Calculated properties

Within rev-vdW-DF2, CdI2-type CoBr₂ (AFM, alternating (10-10) planes) is found to have a volume of 23.3 Å³/atom.

Within DFT (PBE), body-centered cubic V is found to have a lattice constant a of 2.996 Å, a density of 6.288 g/cm³, a mean distance to the nearest neighbour of 2.595 Å, a shortest distance from V to its first shell of neighbours of 2.595 Å and a longest distance from V to its first shell of neighbours of 2.595 Å. Measurements on it find a = 3.039 Å (bcc, 298 K) and a density of 6100 kg/m³ (at STP).

Within DFT (PBE), W₂SiC in P4/mmm is found to have an elastic Debye temperature of 346.1 K.

Within HSE06@PBE, In₂GaAl₃N₆ in P31m (+2.4% axial strain in the [0001] direction) is found to have a computed band gap of 2.31 eV.

A 2D form of GeBi₂Te₄ (uniaxially strained in-plane by +1%, normal to a shortest lattice vector) was studied in HSE06@PBE (remark: doubtful), where its ionization energy equals 4.87 eV.

Within DFT (PBEsol), Ti₂CSn MAX phase in P6₃/mmc (biaxial ε∥ = +0.8%, (0001) plane) is found to have a volume of 14.7 Å³/atom.

ZrSiO₄ in F-43m (at the lattice parameters of TiSiO₄) was studied in DFT (PBEsol), where its lowest optical phonon at the zone centre (negative if imaginary) equals -229.8 cm⁻¹ and its mean electronic relative permittivity equals 2.296. Experimentally, unstrained ZrSiO4 (zircon, I41/amd) has an electronic permittivity of 3.84 (at optical frequencies, approximate).

Within MACE-MPA-0 (machine-learned potential), ordered Mg₀.₂₅Zn₀.₇₅O in P3m1 (biaxial ε∥ = -1.2%, (11-20) plane) is found to have an energy relative to the unstrained cell of 1.921 meV/atom and a mean in-plane stress, positive in tension of -2.049 GPa.